First-principles data

When the (11-20) surface of KLuF4 in R-3m (5.9 Å film) is calculated with PBEsol, the γ_surf is 0.34 J/m^2.
When the (100) surface of NaZnSb in P4/nmm (4.4 Å film) is calculated with PET-OMat-S (machine-learned potential), the γ_surf is 0.28 J/m^2.
We ran PBE+D4 on NaAuTe (11-20) in P63/mmc (7.1 Å thick film) (remark: doubtful: it includes the strain energy of another functional's geometry) and found that its γ_surf is 0.37 J/m^2.
When the (110) facet of galena (PbS) (14.6 Å thick film) is calculated with r2SCAN+rVV10, the γ_surf is 0.61 J/m^2.